{"formula": "polar orthorhombic hafnium oxide", "sg": "Pca2₁, No. 29", "case": "substitutional Sc impurity at the Hf site paired with a substitutional Si impurity at the Hf site (Sc_Hf–Si_Hf), charge -2, spin 1/2, about C1 symmetry, nucleus: O with 3 Hf at 2.07 to 2.18 Å, 2.58 Å from the atom with the most spin", "xc": "r2SCAN on HSE06 geometries", "remark": "the electron may be partly the host's own; in a test radical the isotropic part was over 25% off the all-electron value", "¹⁷O Fermi contact term [MHz]": -26.0, "electron–nuclear dipolar coupling constant T for ¹⁷O (A∥ = A_iso + 2T) [MHz]": -3.35}
{"formula": "alpha-alumina", "sg": "R3̄c, No. 167", "case": "substitutional Ta impurity at the Al site (Ta_Al), total magnetization (μB): 2 for q = 0, 3 for q = -1", "xc": "r²SCAN", "remark": "such energies were too low in their lab check", "vertical emission energy for radiative capture of an electron by the defect in charge state 0 [eV]": 0.14, "vertical absorption energy for exciting an electron from the defect at charge -1 to the conduction band [eV]": 2.27, "vertical emission energy for recombination of a valence band hole with the defect in charge state -1 [eV]": 4.88, "vertical hole photoionization energy of the defect in charge state 0 [eV]": 7.01}
{"formula": "monoclinic ZrO2", "sg": "P21/c", "case": "Cl on O's site next to F on O's site, charge +1, spin 1/2, on the O site with 3 Zr at a mean 2.09 Å and the O site with 3 Zr at a mean 2.09 Å, about C1 symmetry, nucleus: Zr with 5 O at 2.11 to 2.21 Å, 1 F at 2.30 Å and 1 Cl at 2.45 Å, with the most spin", "xc": "HSE06", "remark": "not checked against measurements", "quadrupole interaction constant eQV_zz/h for zirconium-91 [MHz]": -45.7, "electric field gradient asymmetry parameter": 0.56}
{"formula": "SiC", "sg": "F-43m", "case": "Ga on Si's site at the Si core of the 30° Shockley partial, Burgers vector 1/6⟨112⟩, line along ⟨110⟩, glide plane (111), core structure: glide set, with its core atoms paired along the line, one defect per 12.3 Å of line", "xc": "r²SCAN", "remark": "this method missed its lab check in Si", "binding energy to the dislocation (positive = attractive) at a Fermi level 0.49 eV above the VBM [eV]": 1.71, "binding energy to the dislocation (positive = attractive) at a Fermi level 1.72 eV above the VBM [eV]": 0.43}